Simulation summary

Compound, Symmetry, System, Theory, Remark, Result
ordered In₀.₅Ga₀.₅As, No. 156, -, PBE, doubtful, elastic stiffness coefficient c44 24.73 GPa; ν_VRH 0.270; empirical Vickers hardness estimate 4.146 GPa; longitudinal acoustic velocity (polycrystalline average) 4.093 km s⁻¹; shear sound speed (polycrystalline) 2.298 km s⁻¹; Debye temperature derived from elastic moduli 254.7 K
Sb₂Se₂Te, No. 166, +1% (0001) biaxial strain, PBE+D3(BJ), -, strain perpendicular to the (0001) plane -1.109 %
NbPBr, P-6m2, -, PBE+D3(BJ), -, density of states N(E) averaged over approximately EF ± 0.4 eV 0.685 states/eV per atom
yttrium orthotantalate (YTaO₄), No. 115, -, PBE, -, frequency of the lowest Γ-point optical mode (negative values denote imaginary frequencies) -175.5 cm^-1; average high-frequency dielectric constant 5.815; directionally averaged long-wavelength refractive index 2.411; refractive index difference ne − no -0.282